Ti at the Σ13 symmetric tilt grain boundary of fcc Cu with boundary plane (431) and tilt axis [-111], substituting for Cu 3.1 Å from the boundary plane, one solute atom per 0.98 nm²
functional: r²SCAN
remark: this method missed its lab check
E_seg relative to a substitutional site in bulk Cu (negative if bound): -0.24 eV